Formula; Space group; Case; Method; Result
BaMg; -; film, in (101) orientation,, thickness ≈ 12 Å, Sr substituted for the outermost Ba; HSEsol+SOC; density of states within about 0.2 eV of the Fermi level 0.727 states/eV per atom
Sr3PtGa3Ge2; No. 189; -; DFT-r2SCAN; formation energy -0.64 eV/atom